Within SevenNet-l3i5 (machine-learned potential), the (11-20) surface plane of Co6Cu in R-3m (6.1 Å film) is found to have a surface energy per unit area of 2.68 J m-2.

NaAgSc2Te3Se in P4/mmm was studied in PBEsol (remark: doubtful: the cell and its end members may not have kept one structure), where its formation energy referenced to the P4/mmm phases of NaAgSc2Te4 and NaAgSc2Se4 equals 13.87 meV per atom.

Within PBEsol+SOC, Hf2AlTiC4 in Pmmm is found to have a D(E) averaged from about 0.4 eV below to about 0.4 eV above EF of 0.284 states/eV per atom.

Hg at the Sb position (Hg_{Sb}) in SbVS4 in P-6m2 (1 in 4) was studied in LDA (remark: doubtful: it includes the strain energy of another functional's geometry), where its energy of substitution equals 0.00 eV.

The (010) surface plane of HfMoAs4 in Cm (5.0 Å film) was studied in r2SCAN (remark: doubtful: it includes the strain energy of another functional's geometry), where its surface energy per unit area equals 1.57 J m-2.

Within PBE, NaLiN2O6 in R-3 is found to have a cell volume per atom of 11.4 Å³ per atom.

Within PBEsol, N at the O position (NO) (site 3 of 3) in SiO2 in Ima2 (6.25% N) is found to have a unit-cell parameter a of 9.957 angstrom, a b-axis length of 8.567 angstrom, a c-axis length of 5.115 angstrom, a doped-site bond distance d_avg, averaged over the 2 nearest neighbours of 1.698 angstrom and a volume change per atom of 0.710 %.

Within LDA, the (110) surface plane of NaLiSe in F-43m (4.6 Å film) (remark: doubtful: it includes the strain energy of another functional's geometry) is found to have a surface energy per unit area of 0.38 J m-2.

MgBrI in P3m1 was studied in WC, where its computed direct gap Eg,dir equals 3.134 eV.

Within rigid-ion Morse (force field), the (11-20) surface plane of ScZnAlO4 in R3m (6.4 Å film) is found to have a surface energy per unit area of 1.66 J m-2.

Within HSE06@PBE, a neutral H vacancy defect (VH) in a sheet of ZnH2O2 (35-atom cell) is found to have a computed widest DOS gap near the Fermi level EF of 2.251 eV, a computed HOMO-LUMO gap of 1.814 eV, a total magnetization of the cell of 1 Bohr magnetons and a maximum site-projected spin moment of 0.397 Bohr magnetons.

Within PBEsol, Cs2InAlBr2Cl4 in I4/mmm is found to have a density ρ of 3.751 g cm⁻³, a mean nearest-neighbour (NN) spacing of 2.719 angstrom, a unit-cell parameter a of 7.498 angstrom, a c-axis length of 11.17 angstrom, a mean shortest distance from Br to any other atom of 2.541 angstrom and a mean shortest distance from Cl to any other atom of 2.324 angstrom.

Within PET-OMat-S (machine-learned potential), the (11-20) surface plane of KTlBr2 in P-3m1 (9.0 Å film) is found to have a surface energy per unit area of 0.14 J m-2.

Within PBEsol, SrPbF4 in R-3m is found to have a unit-cell parameter a of 4.126 angstrom, a c-axis length of 20.17 angstrom, a density ρ of 6.211 g cm⁻³, a mean nearest-neighbour (NN) spacing of 2.506 angstrom and a shortest interatomic contact of 2.490 angstrom.

Within HSE06, a sheet of Sn2GeSe6 in C2/m (2 layers) is found to have a computed direct gap Eg,dir of 0.874 eV.

Within PBE, the (001) surface of RuPtGeSi in P21 (9.8 Å film) is found to have a surface energy per unit area of 1.06 J m-2.

AlBN2 in P3m1 was studied in PBE, where its E_f equals -0.92 eV per atom.

Hg2AsI in R3m was studied in PET-OMAD-S (machine-learned potential) (remark: without LO-TO splitting), where its highest optical phonon frequency at Γ equals 197 cm-1.

Within MACE-MPA-0 (machine-learned potential), the (100) surface plane of TiNbO4 in Cmmm (16.6 Å film) is found to have a surface energy per unit area of 0.58 J m-2.

A neutral Ge vacancy defect (VGe) (next to 4 Si) in SnGeSi in P3m1 (24-atom cell) was studied in r2SCAN+D3(BJ), where its D(E) averaged from about 0.4 eV below to about 0.4 eV above EF equals 0.178 states/eV per atom.

A sheet of In2SeS in P3m1 (1 layer) was studied in PBE+D4 (remark: doubtful), where its CBM depth below vacuum equals 4.52 eV.

A sheet of Sc5Cl8 in C2/m (2 layers) was studied in LDA, where its D(E) averaged from about 0.2 eV below to about 0.2 eV above EF equals 0.426 states/eV per atom.

A sheet of InGaS2 in R3m (1 layer) was studied in SCAN, where its hole effective mass (harmonic mean over directions) equals 3.375 m0.

The (11-20) surface of NiPt in R-3m (9.4 Å film) was studied in CHGNet 0.3.0 (machine-learned potential), where its surface energy per unit area equals 1.46 J m-2.